According to r2SCAN+rVV10, the band of the symmetric N-H stretch of NH2 bonded to Si (3 modes per cell) at the reacting site before the step N-H* + SiMe3(NMe2) → N-SiMe3* + HNMe2 on Si(100)-(2×1) with coadsorbed NH2 and H (one pair per dimer, all NH2 along one edge of the dimer row) (cell area 1.2 nm²) has an intensity-weighted average harmonic wavenumber of 3479 cm-1, an anharmonic vibrational frequency in the Morse approximation of 3320 cm-1 and a ν̃_harm with H replaced by ²H of 2515 cm-1.
According to DFT (PBEsol), the band of the symmetric Si-O stretch of OH bonded to Si (mixed with the bend of OH bonded to Si; motion of the slab's own bonds; one mode per cell) on amorphous SiO2 slab terminated with 2.1 O-Si(CH3)3 and 2.1 OH per nm² of surface (cell area 1.5 nm²) (remark: such values missed their lab check in r2SCAN+rVV10; one small patch, and a learned potential made the glass) has a vibrational frequency in the harmonic approximation of 934 cm-1.